Crystal, Space group, Theory, Result
ZnPd3O6, Cmmm, r2SCAN meta-GGA, shortest Pd–O bond length 1.95 angstrom; shortest Zn–O bond length 2.15 angstrom
K₂NbBr₄Cl₂, #12, r²SCAN+rVV10, shortest Nb–Cl bond length 2.37 angstrom; shortest Nb–Br bond length 2.60 angstrom; shortest K–Cl bond length 3.24 angstrom
RbMgI₃, #62, r²SCAN+rVV10, shortest Mg–I bond length 2.82 angstrom; shortest Rb–I bond length 3.66 angstrom
Ti₃TaC₄, #221, r2SCAN meta-GGA, shortest Ta–C bond length 2.18 angstrom; shortest Ti–C bond length 2.18 angstrom
LaCO, C2/m, r2SCAN meta-GGA, shortest C–C bond length 1.25 angstrom; shortest La–O bond length 2.40 angstrom
ZnIn₂Te₂Se₂, #1, r²SCAN+rVV10, shortest Zn–Se bond length 2.46 angstrom; shortest In–Se bond length 2.61 angstrom; shortest Zn–Te bond length 2.65 angstrom
Ni₂Te₃O₈, #15, r²SCAN+U, shortest Te–O bond length 1.88 angstrom; shortest Ni–O bond length 2.01 angstrom
Bi₂Ge₂Se₅, #164, r²SCAN+rVV10, shortest Ge–Se bond length 2.81 angstrom; shortest Bi–Se bond length 2.84 angstrom
Sr2TeSe, R-3m, r²SCAN+rVV10, shortest Sr–Se bond length 3.16 angstrom; shortest Sr–Te bond length 3.29 angstrom
Sr₂MgWO₆, #87, r2SCAN meta-GGA, shortest W–O bond length 1.92 angstrom; shortest Mg–O bond length 2.06 angstrom; shortest Sr–O bond length 2.61 angstrom
PtGeS, Pca21, r2SCAN meta-GGA, shortest Ge–S bond length 2.33 angstrom; shortest Pt–Ge bond length 2.46 angstrom
CuScAs₂O₇, #5, r2SCAN meta-GGA, shortest As–O bond length 1.66 angstrom; shortest Sc–O bond length 2.02 angstrom; shortest Cu–O bond length 2.12 angstrom
Ba₄SbAsO, #107, r²SCAN+rVV10, shortest Ba–O bond length 2.59 angstrom; shortest Ba–As bond length 3.25 angstrom; shortest Ba–Sb bond length 3.55 angstrom
Ag₂PdP₂O₇, #15, r2SCAN meta-GGA, shortest P–O bond length 1.50 angstrom; shortest Pd–O bond length 2.02 angstrom; shortest Ag–O bond length 2.31 angstrom
NaH, Fm-3m, r2SCAN meta-GGA, shortest Na–H bond length 2.40 angstrom
LiAg₃O₂, #72, r2SCAN meta-GGA, shortest Li–O bond length 2.02 angstrom; shortest Ag–O bond length 2.13 angstrom
Ba₄MnRuO₈, #65, r²SCAN+U, shortest Mn–O bond length 1.93 angstrom; shortest Ru–O bond length 1.96 angstrom; shortest Ba–O bond length 2.68 angstrom
Zn₂TeS, #8, r2SCAN meta-GGA, shortest Zn–S bond length 2.33 angstrom; shortest Zn–Te bond length 2.60 angstrom
MgCdZn₂S₄, #121, r2SCAN meta-GGA, shortest Zn–S bond length 2.35 angstrom; shortest Mg–S bond length 2.43 angstrom; shortest Cd–S bond length 2.53 angstrom
Ba₂VO₄, #139, r²SCAN+U, shortest V–O bond length 1.88 angstrom; shortest Ba–O bond length 2.73 angstrom
quartz-type BAsO4, P3121, r2SCAN meta-GGA, shortest B–O bond length 1.47 angstrom; shortest As–O bond length 1.68 angstrom
orthorhombic black P, -, r²SCAN+rVV10, shortest P–P bond length 2.21 angstrom
KFe2Mo2O10H3, C2/m, r²SCAN+U, shortest O–H bond length 0.97 angstrom; shortest Mo–O bond length 1.73 angstrom; shortest Fe–O bond length 2.06 angstrom; shortest K–O bond length 2.69 angstrom
Sr₃Te₂Se, #164, r²SCAN+rVV10, shortest Sr–Se bond length 3.18 angstrom; shortest Sr–Te bond length 3.31 angstrom
AgCd₂GaS₄, #121, r2SCAN meta-GGA, shortest Ga–S bond length 2.29 angstrom; shortest Cd–S bond length 2.54 angstrom; shortest Ag–S bond length 2.58 angstrom
Hg₃BeTe₄, #215, r²SCAN+rVV10, shortest Be–Te bond length 2.47 angstrom; shortest Hg–Te bond length 2.82 angstrom
SrSb₂F₁₂, #2, r²SCAN+rVV10, shortest Sb–F bond length 1.85 angstrom; shortest Sr–F bond length 2.61 angstrom
Sr₃CaS₄, #65, r²SCAN+rVV10, shortest Ca–S bond length 2.91 angstrom; shortest Sr–S bond length 2.97 angstrom
α-Li₂O, -, r2SCAN meta-GGA, shortest Li–O bond length 1.98 angstrom
BaGaAlTe₄, #125, r²SCAN+rVV10, shortest Al–Te bond length 2.63 angstrom; shortest Ga–Te bond length 2.65 angstrom; shortest Ba–Te bond length 3.59 angstrom
MgRuO₄, #30, r2SCAN meta-GGA, shortest Ru–O bond length 1.84 angstrom; shortest Mg–O bond length 2.01 angstrom
LiVSi₂O₆ clinopyroxene, #15, r²SCAN+U, shortest Si–O bond length 1.60 angstrom; shortest V–O bond length 1.92 angstrom; shortest Li–O bond length 2.02 angstrom